BCo2GeY (#107), (100) slab, 7.4 Å film by DFT-PBEsol → specific surface energy 2.24 J m⁻²
BaLa2Mg3 (#123), (101) slab, 11.4 Å film by DFT-PBEsol → specific surface energy 0.82 J m⁻²
Hg2MgS4Zn (#160), (11-20) slab, 4.0 Å film by DFT-HSE06 → specific surface energy 0.21 J m⁻²
Hf2Ge (I4/mcm), (101) surface, 10.2 Å film by DFT (LDA) (remark: doubtful: it includes the strain energy of another functional's geometry) → specific surface energy 2.30 J m⁻²